First-principles data

LaYO2Te [I4mm, tetragonal], at 300 K / r2SCAN / median phonon mean free path for heat conduction 10 nm / median group velocity vg of the heat carriers 2.5 km/s / median relaxation time τ of the heat carriers 5.2 ps
BaLa2MnSe5 [I4/mcm, tetragonal], at 300 K / r2SCAN+rVV10 / median phonon mean free path for heat conduction 13 nm / median group velocity vg of the heat carriers 1.9 km/s / median relaxation time τ of the heat carriers 6.4 ps
Cr2HfS4 [C2/m, monoclinic], at 600 K / r2SCAN / median phonon mean free path for heat conduction 13 nm / median group velocity vg of the heat carriers 2.7 km/s / median relaxation time τ of the heat carriers 4.1 ps
cadmium dibromide (CdBr2) [R-3m, rhombohedral], at 300 K / r2SCAN+rVV10 / median phonon mean free path for heat conduction 13 nm / median group velocity vg of the heat carriers 1.6 km/s / median relaxation time τ of the heat carriers 7.5 ps
CrTeS [P3m1, trigonal], at 600 K / r2SCAN+rVV10 / median phonon mean free path for heat conduction 15 nm / median group velocity vg of the heat carriers 1.9 km/s / median relaxation time τ of the heat carriers 6.3 ps
CaMg2ZnF8 [Cmmm], at 600 K / r2SCAN / median phonon mean free path for heat conduction 4.4 nm / median group velocity vg of the heat carriers 3.0 km/s / median relaxation time τ of the heat carriers 1.3 ps
BaV(PO4)2 [C2/m, monoclinic], at 600 K / r2SCAN+U / median phonon mean free path for heat conduction 1.4 nm / median group velocity vg of the heat carriers 2.8 km/s / median relaxation time τ of the heat carriers 0.49 ps
wurtzite AlP [P63mc], at 300 K / r2SCAN / median phonon mean free path for heat conduction 200 nm / median group velocity vg of the heat carriers 4.2 km/s / median relaxation time τ of the heat carriers 40 ps